Calculations on NpNaPo2 [R-3m] with r2SCAN+rVV10 yield a Bader partial charge averaged over Na sites of 0.85 e, a Bader partial charge averaged over Np sites of 1.59 e and a Bader partial charge averaged over Po sites of -1.22 e.
With DFT-r2SCAN, we obtain for CrAsTe [P213] an absolute value of the nuclear quadrupole coupling constant of arsenic of 218 MHz, a highest As NQR frequency of 109 MHz, a principal EFG component V_zz at the Te site of 37.2 ×10²¹ V/m² and a Te quadrupolar asymmetry parameter η_Q of 0.00.